Computed values

baddeleyite (zirconium dioxide), point defect As_O, charge 0, spin 1/2, on the O site with 3 Zr at a mean 2.09 Å, about C1 symmetry, nucleus: Zr with 6 O at 2.07 to 2.29 Å and 1 As at 2.53 Å, 2.53 Å from the atom with the most spin; PBEsol on HSE06 geometries (remark: this charge is never the stable one); quadrupole interaction constant eQV_zz/h for zirconium-91 34.2 MHz; atomic spin population (Voronoi partitioning) 0.074 electrons
HZO (HfZrO4) (#7), point defect V_O, polar orthorhombic phase, Hf and Zr in alternate (001) planes, charge -1, spin 1/2, on the O site with 2 Hf and 2 Zr at a mean 2.19 Å, about C1 symmetry, nucleus: Zr with 6 O at 2.10 to 2.26 Å, 3.33 Å from the atom with the most spin; DD-PBE0 on HSE06 geometries (remark: not checked against measurements); quadrupole interaction constant eQV_zz/h for zirconium-91 -35.2 MHz
ZrSiO4 (I41/amd), vacancy of Zr, charge +1, spin 1/2, about C1 symmetry, nucleus: Zr with 8 O at 2.00 to 2.38 Å, 2.38 Å from the atom with the most spin; r²SCAN on HSE06 geometries (remark: the state is in doubt; the sign means little, as η is near 1); quadrupole interaction constant eQV_zz/h for zirconium-91 -41.0 MHz